Simulation summary

r2SCAN run on MgLa₂Co₂(010) surface (space group Immm, No. 71), 11.4 Å film finished: surface formation energy = 0.9 J m⁻²
PBEsol run on MgY₂Au(110) surface (space group P4/mmm, No. 123), 5.2 Å film finished: surface formation energy = 1.1 J m⁻²
PET-OMat-S (machine-learned potential) run on Co₃Pt₃Ni₂(010) surface (space group Immm, No. 71), 9.3 Å film finished: surface formation energy = 2.2 J m⁻²
AM05 run on Co₂NiAg(110) surface (space group P4mm, No. 99), 5.5 Å film (remark: doubtful: it includes the strain energy of another functional's geometry) finished: surface formation energy = 2.2 J m⁻²
r2SCAN run on CoPdGe2Si2 (space group R3m), (11-20) surface, 4.0 Å film finished: surface formation energy = 1.1 J m⁻²
r²SCAN+SOC run on BaIr(112̄0) surface (space group P6₃/mmc, No. 194), 10.5 Å film (remark: doubtful: it includes the strain energy of another functional's geometry) finished: surface formation energy = 0.8 J m⁻²
MACE-MPA-0 (machine-learned potential) run on CuTa2O6 (space group P-1), (001) surface, 17.8 Å film (remark: not the ground state) finished: surface formation energy = 1.2 J m⁻²
PBEsol run on BaNi2Si (space group P63/mmc), (11-20) surface, 10.0 Å film finished: surface formation energy = 1.2 J m⁻²